{"formula": "the reaction Al(C2H5)3I* → Al(C2H5)2I* + C2H5* on Al/Cu-terminated η2-CuAl(001) (axes b < c < a)", "xc": "r2SCAN+rVV10//rev-vdW-DF2", "remark": "the same calculation in rev-vdW-DF2 missed its lab check", "Ea from the adsorbed reactant [eV]": 0.51}